When rhombohedral AlZrTe3 [#160] is calculated with r2SCAN+D4, the volumetric mass density is 5.48 g/cm³, the energy relative to competing phases is 82 meV atom⁻¹ and the density of states at the Fermi level is 0.51 per eV per atom. When tetragonal CoTaO4 [#109] (nonmagnetic calculation) is calculated with r2SCAN+U, the volumetric mass density is 8.18 g/cm³. We ran rev-vdW-DF2 on trigonal Ga2As2Te5 [#164] and found that its volumetric mass density is 5.81 g/cm³ and its energy relative to competing phases is 27 meV atom⁻¹. We ran r2SCAN+rVV10 on orthorhombic KNaTeS2 [#36] and found that its volumetric mass density is 3.20 g/cm³, its energy relative to competing phases is 49 meV atom⁻¹ and its cohesive energy is 3.03 eV atom⁻¹. We ran r2SCAN+U on tetragonal Ni4MnO5 [#87] and found that its volumetric mass density is 6.47 g/cm³ and its energy relative to competing phases is 13 meV atom⁻¹. When orthorhombic Pb2ZrTiO6 [#38] is calculated with r²SCAN, the volumetric mass density is 7.81 g/cm³, the energy relative to competing phases is 29 meV atom⁻¹ and the cohesive energy is 5.92 eV atom⁻¹. We ran r²SCAN on cubic AcAuSn [#216] and found that its volumetric mass density is 9.78 g/cm³, its cohesive energy is 4.28 eV atom⁻¹ and its density of states at the Fermi level is 0.017 per eV per atom. We ran r²SCAN on orthorhombic SrAg2SiSe4 [#40] and found that its volumetric mass density is 5.40 g/cm³, its energy relative to competing phases is -3 meV atom⁻¹ and its cohesive energy is 3.66 eV atom⁻¹. We ran r²SCAN on trigonal Tc4Os4CN [#156] and found that its volumetric mass density is 15.89 g/cm³, its cohesive energy is 7.08 eV atom⁻¹ and its density of states at the Fermi level is 0.48 per eV per atom. When tetragonal ZnGa2SnAs4 [#121] is calculated with r2SCAN+rVV10, the volumetric mass density is 5.46 g/cm³, the energy relative to competing phases is 6 meV atom⁻¹ and the cohesive energy is 3.27 eV atom⁻¹. When triclinic ZrF2 [#2] is calculated with r²SCAN, the volumetric mass density is 5.19 g/cm³, the energy relative to competing phases is 112 meV atom⁻¹ and the cohesive energy is 5.74 eV atom⁻¹. When rhombohedral Ba2SbI [#166] is calculated with r2SCAN+rVV10, the volumetric mass density is 4.81 g/cm³, the energy relative to competing phases is -26 meV atom⁻¹ and the cohesive energy is 3.85 eV atom⁻¹. When tetragonal YBiTe [#129] is calculated with r2SCAN+rVV10, the volumetric mass density is 7.95 g/cm³, the energy relative to competing phases is -9 meV atom⁻¹, the cohesive energy is 4.32 eV atom⁻¹ and the density of states at the Fermi level is 0.14 per eV per atom. We ran r²SCAN on tetragonal Ga2CN [#115] and found that its volumetric mass density is 5.76 g/cm³, its energy relative to competing phases is 478 meV atom⁻¹, its cohesive energy is 4.37 eV atom⁻¹ and its density of states at the Fermi level is 0.23 per eV per atom. We ran r²SCAN on monoclinic Cs5BiMo4O16 [#15] and found that its volumetric mass density is 4.78 g/cm³, its energy relative to competing phases is -8 meV atom⁻¹ and its cohesive energy is 5.03 eV atom⁻¹. When orthorhombic Mo2O5 [#59] is calculated with r2SCAN+U, the volumetric mass density is 4.69 g/cm³.